DFT results

## HfO₂/SiO₂ doped with Al on (001)-oriented Si, O atom (bonded to 2 Si at 1.63 to 1.65 Å with an angle of 147°; 1.6 Å from the defect's centre; 0.1 Å into the Si from the Si/SiO2 interface at the channel's upper face) at a Si dangling bond (backed by two Si and one O) (charge 0; spin moment 1 μB; 0.6 Å into the Si from the Si/SiO2 interface at the channel's upper face) in a stack
PBEsol ΔSCF on HSE06 geometries results
remark: atoms' shifts narrowly missed their lab check; one small model of the interface
O 1s initial-state shift referenced to the same atom without the defect: 0.10 eV
final-state (screening) contribution to the O 1s binding energy shift relative to the same atom in the defect-free structure: -0.18 eV

## the aqueous cleavage of the Si-O bond of Si(CH3)3-OSiH3 (a cluster model of a low-k organosilicate) by HF with HCl, 3 further explicit waters, etchant at 1 mol/L, its parts already together, direct path with no adduct
PBE0-D3(BJ)/SMD//B3LYP-D4 results
remark: this method missed its lab check; the change with temperature is unreliable
common logarithm of the transition-state theory (TST) rate per bond per second with 1 molar pre-associated etchant at 80 °C: -1.5

## SiCl₄ adsorbed at the bare (0001) face of β-Si₃N₄, coverage 0.67 per nm², reacted: split into SiCl3 (on N and Si) and Cl (on Si), 1 Si-Cl bond opened
rev-vdW-DF2//r²SCAN+rVV10 results
remark: not checked against measurements; the surface is metastable, as it has a lower form; other products may be lower
adsorption energy of the reacted state relative to the gas-phase molecule (negative if exothermic): -3.02 eV

## GaN, O–vacancy complex (O_N–V_Ga), charge +1, spin 3/2, about Cs symmetry, nucleus: Ga with 4 N at 1.93 to 1.94 Å, 1.94 Å from the atom with the most spin, mean of 2 alike
HSE06 results
remark: a state with opposed spins is lower; the ground state is unsure; the isotropic part lacks core polarization
principal value of A(⁶⁹Ga) closest to zero: -30.6 MHz
⁶⁹Ga principal hyperfine coupling constant (second largest in magnitude): -33.3 MHz
largest-magnitude principal value of the ⁶⁹Ga hyperfine tensor: -34.3 MHz

## Si(100)-(2×1), with one OH and one H on each dimer, and every OH on the same side of the row, surface O atom (bonded to H and Si, and to Al of the adsorbate; donating an H bond to O; 0.1 Å below the adsorbate-free surface's top heavy atom) beside intact adsorbed AlCl3, coverage 0.85 per nm²
r²SCAN+rVV10 results
interatomic distance between bonded O and H atoms: 0.99 angstrom
interatomic distance between bonded O and Si atoms: 1.75 angstrom
interatomic distance of the O-Al bond (substrate to adsorbate): 1.84 angstrom
donated H-bond length (H···O): 1.78 angstrom

## reaction of the AlN model cluster Al(OH)₂(H₂O)-NHAl(OH)₂(H₂O) with two molecules of HF in water that breaks the Al–N bond, pathway with the new ligand coordinating to the metal first, 3 additional explicit waters, preformed etchant complex at 1 mol/L
LC-ωPBE-D3(BJ)/SMD//B3LYP-D4 results
remark: this method missed its lab check; rough, as its top isn't a saddle; the metal has fewer neighbors than in many solids, so may react far more easily than its film; the metal may hold too few waters; ωB97M-V's barriers on metals are below measured ones; forms with a further bridge, which can be much lower, were left out
Gibbs energy of activation at 25 °C taken as the largest increase from the reactants or any preceding minimum: 59.3 kJ/mol
common logarithm of the transition-state theory (TST) rate per bond per second with 1 molar pre-associated etchant at 25 °C: 2.4

## surface reaction CH₂C(CH)O(ads) + O(ads) → CH₂C(C)O(ads) + OH(ads) on Ru(0001)
rev-vdW-DF2 results
remark: this method missed its lab check
barrier height from the separately adsorbed reactants: 1.52 eV

## zinc-blende Ge₀.₅Si₀.₅, substitutional Zr on the Si site, ordered cell, q = 0, Zr relaxed off-site, n_def = 1e20 cm⁻³, 300 K, BTE-RTA
PBEsol (partly with r²SCAN force constants) + T-matrix and Boltzmann transport results
remark: the same calculation in r2SCAN missed its lab check; from a small supercell, whose images affect the defect strongly; the real, disordered material conducts heat much less well
phonon frequency at 50% thermal conductivity accumulation: 1.1 THz
phonon mean free path at 50% cumulative thermal conductivity: 1000 nm

## a-InGaZnO₄ at a low density of 4.75 g/cm³, In atom (neighbours O at 2.05, 2.13, 2.13, 2.15 and 2.20 Å; nearest metal Zn at 2.92 Å; 4.19 Å from the defect) at an O vacancy (charge +1; the missing O was bonded to 2 In, 1 Ga and 1 Zn; nearest metals Ga at 2.1 Å, In at 2.1 Å, Zn at 2.6 Å, In at 2.6 Å and Zn at 3.5 Å)
LAK on r²SCAN geometries results
remark: a learned potential made the glass; this form is never the stable one in HSE06
l = 0 component of the spin population in the atom's PAW augmentation sphere: 0.003 electrons
atomic p spin population (PAW sphere): 0.000 electrons
d contribution to the atomic spin moment inside the PAW sphere: 0.000 electrons

## M-phase (P21/c) HfO₂ (110) film with 8 layers of metal ions and vacuum on both sides, after adsorption of 5 H₂O per 38 Å² on each of the two surfaces
r²SCAN+rVV10 results
remark: not checked against measurements
relative energy ΔE taking the bulk m-phase (P21/c) and isolated H₂O at 0 K as zero: -269.3 meV per cation

## TiO₂ anatase, (001) film strained 50% of the way to the lattice of SrRuO3, space group I41/amd, the ideal anatase cell's axes a ≤ b
PBEsol results
remark: not checked against measurements
a-axis length: 3.835 angstrom
cell length b: 3.835 angstrom
c-axis length: 9.321 angstrom
volume per f.u.: 34.27 Å^3

## hydroxylated α-Al2O3(0001), with 15.3 bridging OH per nm², Si atom (in H2ISi; bonded to 2 H and I, and to O of the surface) of the adsorbed product of the step O-H* + SiH2I2 → O-SiH2I* + HI, coverage 0.73 per nm²
r²SCAN+rVV10 results
remark: the product may have lower forms
min. Si-H bond distance: 1.46 angstrom
maximum Si–H bond length: 1.48 angstrom
interatomic distance between bonded Si and I atoms: 2.55 angstrom
length of the Si-O bond to the substrate: 1.62 angstrom
height along the surface normal, measured from the adsorbate-free slab's topmost heavy atom: 1.6 angstrom

## amorphous Ga-Zn oxide (Ga:Zn = 1:5), Zn atom (bonded to 3 O and 1 H; to 4 O without the defect; 1.77 Å from the defect) at an O vacancy holding two H (charge 0; as two H on metals; the missing O was bonded to 2 Ga and 1 Zn; nearest metals Ga at 1.7 Å, Zn at 1.9 Å, Ga at 2.9 Å, Zn at 3.4 Å and Zn at 3.6 Å)
r2SCAN results
remark: not checked against measurements; a learned potential made the glass; includes a lasting rearrangement of the glass; with the core hole its sign may differ
initial-state chemical shift of the Zn 1s binding energy from its mean in the defect-free film: 0.48 eV
initial-state chemical shift of the Zn 1s XPS binding energy from the same atom's defect-free value: 0.63 eV

## nitrogen-on-oxygen substitutional defect in In₂O₃ (amorphous), mean across sites
HSE06 results
remark: a learned potential made the glass; not checked against measurements, and a related check on crystals missed; a single hole may be bound too weakly
(+/0) CTL below the CBM: 0.16 eV
(0/−) CTL below the CBM: 0.34 eV
(+/0) CTL above the VBM: 1.85 eV
(0/−) CTL above the VBM: 1.67 eV

## BaAu₅ (P6/mmm), r2SCAN-relaxed structure
LAK results
ballistic conductance per unit area across the (0001) plane: 0.706 ×10¹⁵ S/m²
ballistic conductance per unit area across the (101̄0) plane: 0.416 ×10¹⁵ S/m²
ballistic conductance per unit area across the (112̄0) plane: 0.437 ×10¹⁵ S/m²
ballistic conductance per unit area across the (101̄1) plane: 0.625 ×10¹⁵ S/m²

## amorphous phase of In-Ga-Zn-O with 2:1:3 cation stoichiometry, O atom (bonded to 1 Ga and 3 Zn; 2.91 Å from the defect) at an O vacancy holding one H (charge -1; as H on metal; the missing O was bonded to 1 In and 2 Zn; nearest metals Zn at 1.9 Å, Zn at 2.2 Å, In at 2.4 Å, In at 2.8 Å and Zn at 3.1 Å)
r2SCAN results
remark: not checked against measurements; a learned potential made the glass; it may ionize in a larger cell; metals trap two of the electrons, and in HSE06 such forms are almost never as stable as charge +1; without the cell's charged background, about 0.2 eV higher per unit of positive charge; with the core hole its sign may differ
initial-state chemical shift of the O 1s binding energy from its mean in the defect-free film: 0.11 eV
initial-state chemical shift of the O 1s XPS binding energy from the same atom's defect-free value: 0.05 eV